At the r²SCAN level, the point defect Ge_C (4-fold site) in Zr₂Al₂Si₂C₅ in No. 166 (1 in 15) shows a density of states within about 0.4 eV of the Fermi level of 0.169 states/eV per atom.
According to PBEsol, HfPtGe in No. 157 (remark: doubtful: the cell's symmetry or starting geometry may have kept it from a lower structure) has a density of states within about 0.4 eV of the Fermi level of 0.409 states/eV per atom.
According to HSE06+D3(BJ), the point defect As_Se (site 1 of 4) in TiZr₂TaSe₈ in No. 12 (1 in 16) has a density of states within about 0.4 eV of the Fermi level of 0.225 states/eV per atom.
At the r²SCAN level, a neutral V vacancy (site 1 of 2) in ZrV3C4 in R-3m (32-atom cell) shows a density of states within about 0.4 eV of the Fermi level of 0.410 states/eV per atom.
According to PBEsol, the point defect Co_Si[0] in Mn₂CoSi in No. 139 (32-atom cell) (remark: doubtful) has a density of states within about 0.4 eV of the Fermi level of 0.798 states/eV per atom, a spin polarisation near the Fermi level of 57.76 %, a net spin moment of the cell of 19.7 μB and a largest spin moment on one atom of 2.622 μB.
At the r2SCAN+rVV10 level, the point defect V_O[0] in LiCo₂O₄ in No. 227 (28-atom cell) shows a density of states within about 0.4 eV of the Fermi level of 0.588 states/eV per atom, a spin polarisation near the Fermi level of -53.44 %, a net spin moment of the cell of 3.978 μB and a largest spin moment on one atom of 1.304 μB.
According to HSE06, Ca2AuCu3Ge4 in P-4m2 has a density of states within about 0.4 eV of the Fermi level of 0.316 states/eV per atom.
At the HSE06 level, the point defect Oᵢ[0] in Zr₇TaC₄N₄ in No. 6 (32-atom cell) shows a density of states within about 0.4 eV of the Fermi level of 0.203 states/eV per atom.
At the vdW-DF-cx level, Mg₄Pd₆SnPb in No. 12 shows a density of states within about 0.4 eV of the Fermi level of 0.369 states/eV per atom.
At the HSE06 level, the point defect Al_Co (next to 8 Ga) in Co₃ZnGa₂ in No. 123 (1 in 12) shows a density of states within about 0.4 eV of the Fermi level of 0.241 states/eV per atom, a spin polarisation near the Fermi level of -5.95 %, a net spin moment of the cell of 12.09 μB and a largest spin moment on one atom of 1.389 μB.
At the PBEsol level, Mg₂La₄IrRh₅Ga₈ in No. 42 (remark: doubtful: the cells may differ in a second way, such as a distortion that only some of them made, so their differences needn't come from the stated change) shows a density of states within about 0.4 eV of the Fermi level of 0.685 states/eV per atom.
At the MS0 level, NbMoS₂Se₂ in No. 44 shows a density of states within about 0.4 eV of the Fermi level of 0.355 states/eV per atom.
According to r2SCAN+D3(BJ)-ATM, the point defect V_Y[0] (next to 3 Ge, 2 Se and 1 Te) in Y₆Ge₃Se₂Te in No. 12 (36-atom cell) has a density of states within about 0.4 eV of the Fermi level of 0.314 states/eV per atom.
At the HSE06 level, the point defect C_N (4-fold site) in Ba₅NbN₄F₂ in No. 38 (1 in 16) shows a density of states within about 0.4 eV of the Fermi level of 0.144 states/eV per atom.
At the PBEsol level, the point defect Cs_Rb in RbF₂ in No. 139 (1 in 8) shows a density of states within about 0.4 eV of the Fermi level of 0.751 states/eV per atom.
At the r2SCAN+rVV10 level, the point defect Hᵢ[0] in WPt₂Ni₂ in No. 12 (30-atom cell) shows a density of states within about 0.4 eV of the Fermi level of 0.737 states/eV per atom.